We ran r2SCAN+rVV10 on BeIn2S4 (Fd-3m) and found that its formation energy is -0.83 eV per atom. When Mo2V (P-3m1, No. 164) is calculated with r2SCAN, the formation energy is -0.12 eV per atom. We ran r2SCAN on Sr2La4Bi3O4Te (P4/mmm) and found that its formation energy is -2.48 eV per atom. When ScPt2Sn (Fm-3m) is calculated with r2SCAN, the formation energy is -0.93 eV per atom. When Re2WZrN6 (Cmcm, No. 63) is calculated with r2SCAN, the formation energy is -0.76 eV per atom. When pyrite-type SnO2 is calculated with HSE06, the formation energy is -1.57 eV per atom. In experiments on SnO2 (rutile, P42/mnm), the formation enthalpy is -138.8 kcal/mol. We ran r2SCAN on Al3Be17Co4 (I-42m, No. 121) and found that its formation energy is -0.28 eV per atom. We ran r2SCAN on Ag4MgCdGe2Te8 (P-4) and found that its formation energy is -0.27 eV per atom. When Pd7Mg5Li17Ge7Te4 (R3m, No. 160) is calculated with r2SCAN+rVV10, the formation energy is -0.69 eV per atom. When PdY (Cmcm, No. 63) is calculated with r2SCAN, the formation energy is -0.92 eV per atom. Measurements on PdY (phase not stated) find a formation enthalpy of -190 kJ/mol (298 K, high temperature calorimetry). We ran r2SCAN0 on BaHf(BO3)2 (R-3) and found that its formation energy is -3.27 eV per atom. When CuAgAsP3 (P-1) is calculated with r2SCAN+rVV10, the formation energy is -0.05 eV per atom. We ran r2SCAN on InS (Pbca) and found that its formation energy is -0.70 eV per atom. In experiments on InS (Pnnm), the formation enthalpy is -33 kcal/mol (298 K). When Th5BaP4 (P-3m1, No. 164) is calculated with PBEsol, the formation energy is -1.12 eV per atom. When TiLaSrO4 (I4mm, No. 107) is calculated with SCAN, the formation energy is -3.40 eV per atom. We ran r2SCAN on Hf3S4 (Pnnm, No. 58) and found that its formation energy is -1.71 eV per atom. When MoPbO4 (P2_1/c, No. 14) is calculated with r2SCAN, the formation energy is -1.93 eV per atom. As measured, MoPbO4 (wulfenite, I41/a) has a formation enthalpy of -1051.9 kJ/mol (298.15 K). We ran r2SCAN on Cr7Cs6Te10 (Amm2, No. 38) and found that its formation energy is -0.75 eV per atom. We ran r2SCAN on BeSiP2 (Pna21) and found that its formation energy is -0.44 eV per atom. We ran optB86b-vdW on 1T-SiTe2 and found that its formation energy is 0.06 eV per atom. We ran r2SCAN on Ba2Hg3S2 (P4/nmm) and found that its formation energy is -1.32 eV per atom. We ran r2SCAN on ZrGe3 (Cmcm) and found that its formation energy is -0.37 eV per atom. We ran r2SCAN+D4 on HfO4Se (Pnma, No. 62) and found that its formation energy is -2.33 eV per atom. We ran r2SCAN on FeMnSi4 (Cmce, No. 64) and found that its formation energy is -0.24 eV per atom.